DFT results

Co2Ir3Al4 (Pmmm) | PBEsol+DMFT | largest local d moment surviving at long times in the paramagnet 1.730 μB | maximum instantaneous local moment of a d shell 1.957 μB | mass enhancement m*/m 6.075
Hf2MnIn (P4/mmm) | PBEsol+DMFT | largest local d moment surviving at long times in the paramagnet 0.170 μB | maximum instantaneous local moment of a d shell 1.780 μB | mass enhancement m*/m 1.117
CrMn2I6 (C2/m), biaxially strained by +0.5% in the (001) plane | PBEsol+DMFT | largest local d moment surviving at long times in the paramagnet 4.879 μB | maximum instantaneous local moment of a d shell 4.891 μB
Na2FeSnSe4 (I-4) | PBEsol+DMFT (remark: not the ground state) | largest local d moment surviving at long times in the paramagnet 3.768 μB | maximum instantaneous local moment of a d shell 3.818 μB